DFT results

Calculations on the reaction MoI4(g) + NH3(g) → MoN(s) + 3/2 H2(g) + 2 I2(g) with optB88-vdW//rev-vdW-DF2 (remark: this method missed its lab check, putting depositions too far uphill) yield a reaction energy (electronic) of 0.81 eV, a Gibbs free energy of reaction at 200 °C and 1 bar partial pressure of each gas of -0.11 eV, a Gibbs free energy of reaction at 300 °C and 1 bar partial pressure of each gas of -0.23 eV and a Gibbs free energy of reaction at 400 °C and 1 bar partial pressure of each gas of -0.35 eV.

With r2SCAN+rVV10 on r2SCAN geometries, we obtain for brittle cleavage along a (111) sheet of Se solutes occupying Ir lattice sites in Ir (Fm-3m) (1 Se per 4 primitive in-plane unit cells (planar density 3.91 × 10¹⁴ cm⁻²), electrically neutral cell, fracture plane between layers initially 2.22 Å apart) (remark: not checked against measurements) a W_sep(with Se) − W_sep(pure) per Se atom for rigid cleavage of -1.85 eV, an ideal cleavage strength (rigid separation, estimated at the opening where the r2SCAN stress peaks) of 34.4 GPa and a peak traction change Δσ_max/σ_max,0 relative to the pure crystal (estimated at the r²SCAN peak opening) of -23.7 %.